gas-phase negative ion formation via e⁻ + LaH2(OH) → LaH(OH)⁻ + H | B2GP-PLYP-D3(BJ)//ωB97X-D3(BJ) (remark: not checked against measurements) | reaction threshold energy from thermochemistry at 0 K: 2.08 eV
the gas-phase dissociative ionization e⁻ + P(SH)3 → P(SH)2 + SH⁺ + 2 e⁻ | r2SCAN-D4//ωB97X-D3(BJ) (remark: not checked against measurements) | reaction threshold energy from thermochemistry at 0 K: 12.84 eV
gas-phase negative ion formation via e⁻ + ZrCl4(CO) → ZrCl3(CO)⁻ + Cl | ωB97M-V//ωB97X-D3(BJ) (remark: not checked against measurements) | reaction threshold energy from thermochemistry at 0 K: 2.12 eV
gas-phase dissociative ionization e⁻ + SnMe4 → SnMe3⁺ + CH3 + 2 e⁻ | B2GP-PLYP-D3(BJ)//ωB97X-D3(BJ) (remark: not checked against measurements) | reaction threshold energy from thermochemistry at 0 K: 9.22 eV